Simulation summary

At the PBEsol level, RhCuTe4 [P2/m] (-0.8% uniaxial strain along [100]) (remark: without LO-TO splitting) shows a highest phonon wavenumber at q = 0 (without LO–TO splitting) of 212 cm^-1. At the LDA level, Mg₂CdZnS₄ [P-42m] shows an atomic volume of 21.5 Å³/atom. According to WC, Ta₅Al [Cmmm] (remark: doubtful: it includes the strain energy of another functional's geometry) has an E_f of -0.06 eV/atom. At the r2SCAN level, WCu5Al4 [P4/mmm] shows a D_calc of 7.820 g/cm^3, a ⟨dNN⟩ of 2.545 Å, an a-axis lattice constant of 2.843 Å, a c-axis lattice parameter of 16.02 Å and a mean Cu-site bond distance (CN = 8) of 2.571 Å.